formula & space group & system & theory & remark & result \\
\hline
single interstitial Ti atom in a-In$_2$O$_3$ & - & Fermi level at mid-gap & HSE06 on r2SCAN geometries & not checked against measurements; a learned potential made the glass; the cell was lower at charge +3, which isn't counted & minimum-energy charge state q 4 e \\
interstitial Ag atom in borosilicate glass with a B:Si ratio of 4:15 & - & Fermi level at mid-gap & HSE06 on r2SCAN geometries & not checked against measurements; the glass is a bond-switching model & minimum-energy charge state q 1 e \\
BAs & F$\bar{4}$3m & Cd substituting for B at the B core of a 30° Shockley partial, Burgers vector 1/6⟨112⟩, line along ⟨110⟩, glide plane (111), core structure: glide set, with its core atoms paired along the line, one defect per 13.5 Å of line & HSE06 on r2SCAN geometries & not checked against measurements & thermodynamically stable defect charge state at the core, midgap Fermi level -1 e; ground-state charge of the defect in bulk material away from the dislocation, E$_F$ at the middle of the band gap -1 e; ε(0/-1) − E$_{VBM}$ in the bulk 0.25 eV \\
added Ag atom in organosilicate glass (SiCOH), methyl-to-silicon ratio 2:3 & - & Fermi level at mid-gap & HSE06 on r2SCAN geometries & not checked against measurements; the glass is a bond-switching model & minimum-energy charge state q 1 e \\